DFT results

Hg2Cd2Se3S (space group C2, no. 5) by Stillinger-Weber (force field) → bulk modulus B0 55 GPa